{"compound": "Ruddlesden–Popper Sr3V2O7", "space_group": "I4/mmm", "system": "double counting: following, kelvin: 600", "method": "r2SCAN+DMFT at 600 K, paramagnetic", "charge gap of the paramagnetic DMFT solution [eV]": 0.0}
{"compound": "manganese titanium oxide (MnTi2O4)", "space_group": "Fd-3m", "system": "double counting: following, kelvin: 600", "method": "r2SCAN+DMFT at 600 K, paramagnetic", "charge gap of the paramagnetic DMFT solution [eV]": 0.0, "largest screened local moment along one axis from paramagnetic DMFT [μ_B]": 4.76, "maximum instantaneous local moment along a single axis (DMFT) [μ_B]": 4.79}
{"compound": "magnesium mercury manganese oxide (Mg6HgMnO8)", "space_group": "P4/mmm", "system": "double counting: following, kelvin: 600", "method": "PBEsol+DMFT at 600 K, paramagnetic", "charge gap of the paramagnetic DMFT solution [eV]": 1.0, "largest screened local moment along one axis from paramagnetic DMFT [μ_B]": 4.80, "maximum instantaneous local moment along a single axis (DMFT) [μ_B]": 4.82}